Al on Si's site next to interstitial O in 4H-SiC (P63mc) (in its lowest form at each charge) was studied in DFT-r2SCAN (remark: not checked against measurements), where its P_min (q = +1, EF at VBM), lowest principal value of the elastic dipole tensor Pij (P > 0 for expansion) equals 10.0 eV, its elastic dipole tensor, middle principal component, q = +1, EF at VBM, positive if the defect expands the lattice equals 14.9 eV and its largest principal value of the elastic dipole tensor in charge state +1 with the Fermi level at the VBM (positive for lattice expansion) equals 29.0 eV.
Within r²SCAN on r²SCAN+rVV10 geometries, a free-standing (001) film of 6 cation layers cut from monoclinic (P21/c) ZrO2 (2×1 cell, bare, doped with 1 Ca for Zr and 1 O vacancy per 54 Å² cell, dopants in the second cation layer) (remark: the same calculation in r2SCAN+rVV10 missed its lab check; includes a move of the O vacancy to the surface; the doped film is only metastable with the dopants in the middle) is found to have a Ca segregation energy relative to the film center, negative when favorable of -0.762 eV per Ca.
Within DFT-r2SCAN, an O atom (bonded to 1 In, 1 Ga and 1 Zn; 2.22 Å from the defect) at interstitial H (charge -1; as a hydroxyl; nearest metals Ga at 2.4 Å, Ga at 2.7 Å, Ga at 2.7 Å, Zn at 2.7 Å and Zn at 2.7 Å) in amorphous In-Ga-Zn oxide (In:Ga:Zn = 1:3:2) (remark: not checked against measurements; a learned potential made the glass; metals trap two of the electrons, and in HSE06 such forms are almost never as stable as charge +1; includes a lasting rearrangement of the glass; without the cell's charged background, about 0.2 eV higher per unit of positive charge; with the core hole its sign may differ) is found to have an initial-state ΔBE(O 1s) vs. the O mean in the defect-free film of -0.33 eV and an initial-state O 1s core-level binding energy shift relative to the same atom in the defect-free structure of 0.23 eV.
Within DFT-r2SCAN, the V_Al–He complex in Ru2Al3 (No. 139) (the lowest of the inequivalent Al sites) (remark: not checked against measurements) is found to have a log₁₀(N_vac/N_host) for a trapped He fraction of 0.5 at T = 100 °C of -35.9, a log₁₀(N_vac/N_host) for a trapped He fraction of 0.5 at T = 400 °C of -20.2 and a log₁₀(N_vac/N_host) for a trapped He fraction of 0.5 at T = 800 °C of -12.8.
TaCl5/GaN(0001) with NH2 and NH3 on the top-layer Ga atoms in a 3:1 ratio (coverage 0.95 per nm², intact) was studied in r²SCAN+rVV10 (remark: the slab has an unscreened polarization field), where its total Bader charge summed over the adsorbate atoms, net of nuclear charge equals -0.13 e and its vacuum energy level shift on adsorption equals 1.11 eV.
Within r²SCAN with semicore states, an O atom (bonded to 2 Ga and 1 Zn at 1.85 to 1.98 Å) in amorphous Ga-Zn oxide (Ga:Zn = 2:1) (defect-free, quenched sample 8) (remark: such values missed their lab check; a learned potential made the glass) is found to have a C_Q(¹⁷O) of 4.18 MHz.
Within ωB97M-V/SMD//B3LYP-D4, the aqueous cleavage of the In-O bond of InCl2(H2O)-OIn(OH)2(H2O) (a cluster model of In2O3) by HF with H3O⁺ (3 further explicit waters, etchant at 1 mol/L, its parts already together, a path on which the metal first binds the new group) (remark: this method missed its lab check; the change with temperature is unreliable; the metal has fewer neighbors than in many solids, so may react far more easily than its film; the metal may hold too few waters; ωB97M-V's barriers on metals are below measured ones; forms with a further bridge, which can be much lower, were left out) is found to have an effective activation Gibbs energy at 80 °C (maximum rise above the lowest preceding minimum, reactants included) of 47.3 kJ mol⁻¹ and a per-bond log10 TST rate (rate in s⁻¹) for 1 M preassociated etchant at T = 80 °C of 5.9.
Au on Si's site next to interstitial Li in diamond cubic Si (Fd-3m) (charge 0, spin 1, about C3v symmetry, nucleus: Si with 4 Si at 2.33 to 2.35 Å, 6.11 Å from the atom with the most spin, mean of 3 alike) was studied in DD-PBE0 on HSE06 geometries (remark: the ground state is unsure), where its ∫(ρ↑ − ρ↓) dV over the atom's Voronoi cell equals 0.022 electrons.
Within ωB97M-V/SMD//B3LYP-D4 with 12 explicit outer waters, the complexation of aqueous [Sn(H3SiO4)(OH)3(H2O)2] by H4SiO4 to form [Sn(H3SiO4)2(OH)2(H2O)2] with loss of H2O (ligand, in any protonation state: silicate) (remark: not checked against measurements, and ωB97M-V/SMD's mean absolute error on binding constants is 2.5 log units) is found to have a log_10 K (25 °C) of 3.2 and a ΔG°_rxn(25 °C) of -18.5 kJ mol⁻¹.
Within transition-state theory with Eckart tunneling on PBE0-D3(BJ)//ωB97X-D3(BJ), the isolated-molecule (gas-phase) reaction Ti(N(CH3)2)4 + H2O2 → Ti(N(CH3)2)3(OOH) + HN(CH3)2 (remark: the same calculation in ωB97M-V missed its lab check on rates; part of the path wasn't followed, so the barrier may be higher; overstated, as the saddle lies below the reactants) is found to have a log₁₀[k∞(100 °C)/(cm³ molec⁻¹ s⁻¹)] of -12.8, a log₁₀[k∞(200 °C)/(cm³ molec⁻¹ s⁻¹)] of -13.3, a log₁₀[k∞(300 °C)/(cm³ molec⁻¹ s⁻¹)] of -13.6 and a log₁₀[k∞(400 °C)/(cm³ molec⁻¹ s⁻¹)] of -13.7.
Within TASK on r²SCAN geometries, MgZnO2 (Pmc21) with In on 3.12% of the Zn sites (6.6×10²⁰ cm⁻³) (ordered alloy, periodic array of neutral dopants, at the undoped r2SCAN lattice, no spin-orbit coupling) (remark: not checked against measurements) is found to have a number of free electrons per dopant atom of 1.
Within HSE06 on r²SCAN+rVV10 geometries, an NbOI2-type monolayer of NbOFCl (Cl and F on alternate bridges, with the metals paired across Cl) (in a form with no polar shift, on the polar form's lattice) (remark: not checked against measurements) is found to have an energy change on going from the polar form to this one of 55.63 meV per 8-atom cell.
The complex formed by a Hf-for-In substitution and a W-for-In substitution in InGaZnO4 (No. 10) (with its cations ordered, on the In site with 6 O neighbours at a mean 2.19 Å and the In site with 6 O neighbours at a mean 2.19 Å, net spin 1 μB at charge +3 and 2 μB at charge +2, in a metastable form at charge +3) was studied in DFT-r2SCAN (remark: the pair isn't bound at some charges; such barriers missed their lab check, and real ones can be far lower), where its Eb,p (classical, CC diagram, q = +2 before capture) equals 0.13 eV.
Hf(CpH)Cl2 adsorbed on Hf/N-terminated HfN(100) was studied in rev-vdW-DF2, where its maximum Hf-Cl bond length within the adsorbate equals 2.52 Å.
Within harmonic transition-state theory on rev-vdW-DF2, the reaction SiH3CH3* → CH3* + SiH3* on Si-terminated MnP-type RhSi(011) (axes b < a < c) precovered with 8.8 CH3 per nm² (1.58 nm² cell) (remark: this method missed its lab check on clean surfaces' barriers; the layer rearranges into a lower form than its reference; the layer has a lower arrangement that the search missed; counts from the reactant's rearranged layer; the top may be too high, as its layer is in a higher form than the reactant's; the search may have missed a lower arrangement of the layer; only an estimate, as no saddle converged) is found to have a log₁₀ of the forward rate constant kf (s⁻¹) at 200 °C of -24.2, a log₁₀ of the forward rate constant kf (s⁻¹) at 300 °C of -18.1 and a log₁₀ of the forward rate constant kf (s⁻¹) at 400 °C of -13.7.
Within LAK on r²SCAN geometries, an In atom (bonded to 4 O and 1 H; to 5 O without the defect; 1.86 Å from the defect) at interstitial H (charge -1; as H on metal; nearest metals Zn at 1.6 Å, In at 1.9 Å, Ga at 2.8 Å, In at 2.9 Å and Ga at 3.0 Å) in amorphous indium gallium zinc oxide with an atomic ratio of In:Ga:Zn = 4:1:1 (remark: such values missed their lab check, which had only other elements; a learned potential made the glass; usually not the lowest form at this charge; includes a lasting rearrangement of the glass) is found to have a QCC C_Q for In-115 of -298 MHz.